DFT results

p(2×2)-reconstructed Si(100) slab (initially adsorbate-free, tilted dimers) with F added at a surface density of 8.5 nm⁻², recoil ejection of F from the surface, primary knock-on atom F in the topmost position, 1 F–Si bond to the slab, directed along the normal toward vacuum, 1.18 nm² cell, 0 K / r2SCAN molecular dynamics (remark: this method missed its lab check on differences between elements' cohesive energies) / threshold recoil energy: 6.70 eV / ratio of the recoil energy threshold to the removal energy with atoms held fixed: 1.17